Computed values

[rev-vdW-DF2] solid Y(C8H17N2)3 (C8H17N2 has SMILES CC[N-]C(C)=NC(C)(C)C), molecular crystal, space group P21/c, 4 formula units per primitive cell, hypothetical packing copied from the Gd analogue: mean Y-N bond length = 2.376 Å, smallest intermolecular H–H separation = 2.05 Å, smallest intermolecular C–H separation = 2.80 Å, smallest intermolecular N–H separation = 2.83 Å